{"compound": "CuH4Sb", "space_group": "#65", "method": "rev-vdW-DF2", "a-axis length [Å]": 6.285, "unit-cell parameter b [Å]": 7.041, "unit-cell edge length c [Å]": 2.911, "ρ_calc [g/cm³]": 4.881, "average distance from each atom to its closest neighbor [Å]": 1.756}